Computed values

MgAg2GeO4 (100) (I-4) (7.5 Å film) was studied in PBEsol, where its calculated smallest valence-to-conduction band gap at the same k-point equals 0.822 eV. Within PBEsol, Ba2Fe2OSe2F2 (100) (I4/mmm) (8.2 Å film) is found to have a magnetic moment per atom of 0.77 μB/atom.